| Crystal | Space group | System | Theory | Strain energy [meV atom⁻¹] | Applied uniaxial stress (σ > 0 for tension) [GPa] |
|---|---|---|---|---|---|
| SiO2 | P6222 | +1.5% uniaxial strain along [1-100], other dimensions held | PET-OMat-S (machine-learned potential) | 1.963 | 2.962 |